Computed values

Compound, Space group, System, Method, Result
tetragonal CoSrSi, P4/nmm, "neutral antisite Si on the Co sublattice, 24-atom cell", DFT (r2SCAN), average nearest-neighbor outward relaxation at the defect site 0.146 Å; maximum host-atom displacement 0.164 Å
rhombohedral SnZnRh4Sc2, R-3m, "(10-10) slab, 6.4 Å film", optPBE-vdW, electronic DOS in a window of about ±0.2 eV centered on the Fermi energy 0.495 states/eV per atom